DFT results

crystal	method	remark	ZPE-uncorrected reaction energy (electronic energies only) [eV]	ΔG_rxn (200 °C, each gas at 1 bar) [eV]	ΔG_rxn (300 °C, each gas at 1 bar) [eV]	ΔG_rxn (400 °C, each gas at 1 bar) [eV]
net reaction Mo(CH2CHCH2)4(gas) + 12 H2O(gas) → Mo(solid) + 12 CO(gas) + 22 H2(gas)	rev-vdW-DF2	this method missed its lab check, putting depositions too far uphill	19.59	1.62	-1.16	-3.98
reaction RuH2(PF3)4(g) + O3(g) → Ru(s) + 4 PF3(g) + O2(g) + H2O(g)	rev-vdW-DF2	this method missed its lab check, putting depositions too far uphill	-1.61	-4.70	-5.32	-5.92
reaction IrF6(g) + 6 AlCl3(g) + 3 H2(g) → Ir(s) + 6 AlCl2F(g) + 6 HCl(g)	r2SCAN+rVV10//rev-vdW-DF2	this method missed its lab check, putting depositions too far uphill	-7.30	-9.11	-9.48	-9.86
the reaction W(C6H6)2(g) + 2 SiH3N(CH3)2(g) → WSi2(s) + 2 CH3NCH2(g) + 6 C2H2(g) + 4 H2(g)	rev-vdW-DF2	this method missed its lab check, putting depositions too far uphill	13.40	5.92	4.57	3.21